Simulation summary

Task: estimate the r2SCAN+rVV10 result for a film of hexagonal Mg(101̄1) on cubic Sc₄C₃(110).
Answer: shortest distance across the interface 2.23 Å

Task: estimate the r2SCAN+rVV10 result for a film of fcc Cu(111) on orthorhombic Si₂N₂O(010), fit 2.
Answer: shortest distance across the interface 2.09 Å and interface dipole -0.425 eV

Q: What does r2SCAN+rVV10 give for P42/mnm TaO2(100) on Fd-3m MgAl2O4(111)?
A: The shortest distance across the interface is 1.78 Å and the interface dipole is 2.33 eV.

Task: estimate the r2SCAN+rVV10 result for Pm-3m HoTl(111) on R-3 Te4O9(0001).
Answer: shortest distance across the interface 2.13 Å and interface dipole -1.01 eV

Q: What does r2SCAN+rVV10 give for a film of tetragonal YSi₂(101) on rhombohedral Bi₂GeTe₄(0001)?
A: The shortest distance across the interface is 2.87 Å and the interface dipole is -0.739 eV.

Task: estimate the r2SCAN+rVV10 result for Cmcm CrB(010) on I-4 Cu2ZnSnSe4(100).
Answer: shortest distance across the interface 2.27 Å and interface dipole -0.474 eV

Q: What does r2SCAN+rVV10 give for a film of tetragonal YSi₂(001) on monoclinic La₂Si₂O₇(001)?
A: The shortest distance across the interface is 1.81 Å and the interface dipole is 1.55 eV.

Q: What does r2SCAN+rVV10 give for a film of monoclinic Co₂Al₉(101) on trigonal Ge₂As₂Te₅(0001)?
A: The shortest distance across the interface is 2.34 Å and the interface dipole is -0.247 eV.